compound & symmetry & functional & result & observed \\
\hline
Ba3SrNi2 & C2/m & r²SCAN+rVV10 & magnetisation 0.001 T; spin polarisation at Fermi level -2 % & - \\
Cs$_3$LaP$_2$S$_8$ & P2$_1$ & r²SCAN+rVV10 & volume 29.0 Å³/atom & - \\
C$_{17}$H$_{15}$NS & P2$_1$ & r²SCAN+rVV10 & electron density of states mass 9.1 m_e; effective density of conduction states at 300 K 6.8e+20 per cm³; distance to the next conduction band 0.00 eV; hole mass 3.4 m_e; hole density of states mass 4.2 m_e; effective density of valence states at 300 K 2.1e+20 per cm³ & - \\
C$_{16}$H$_{19}$BrN$_2$O$_2$ & P2$_1$ & r²SCAN+rVV10 & formation energy -0.15 eV/atom & - \\
δ-HfN & - & r2SCAN meta-GGA & shear modulus 164 GPa; Young's modulus 413 GPa; Poisson ratio 0.26; density 13.8 g/cm³; hydrostatic bulk modulus 284 GPa; universal anisotropy index 0.56 & shear modulus = 141 GPa (isotropic average), Young's modulus = 420 GPa (ceramic, 298 K, 5% porosity), Poisson's ratio = 0.25 (cubic), density = 13.9 g/cm³ (cubic), bulk modulus = 260 GPa \\
Ba-La-Mg compound BaLaMg$_{17}$ & R3m & r2SCAN meta-GGA & volume 25.6 Å³/atom & - \\
lanthanum cerium neodymium nitride La$_3$CeNd$_2$N$_6$ & C2/m & r2SCAN meta-GGA & reflectance (450 nm) 26 %; reflectance (550 nm) 27 %; reflectance (633 nm) 24 %; reflectance (650 nm) 24 % & - \\
Co-Zn-Sn compound Co$_2$ZnSn & Fm$\bar{3}$m & r2SCAN meta-GGA & states at the Fermi level 0.40 per eV per atom & - \\
Hf-Au compound HfAu$_4$ & Pnma & r2SCAN meta-GGA & nearest neighbours (Au–Au) 2.80 Å; nearest neighbours (Hf–Au) 2.86 Å & - \\
CuS$_2$O$_6$F$_2$ & P$\bar{1}$ & r²SCAN+U+rVV10 & volume 12.7 Å³/atom & - \\
lead palladium bromide Pb$_2$PdBr$_6$ & P2$_1$/c & r²SCAN+rVV10 & energy above hull 1 meV/atom; cohesive energy 3.01 eV/atom; density 6.35 g/cm³; formation energy with spin-orbit coupling -0.769 eV/atom & - \\
Ni-Pt-Sn compound NiPtSn$_2$ & P$\bar{3}$m1 & r2SCAN meta-GGA & mean Bader basin volume (Ni) 13.6 Å³; mean Bader basin volume (Pt) 22.6 Å³; mean Bader basin volume (Sn) 19.1 Å³ & - \\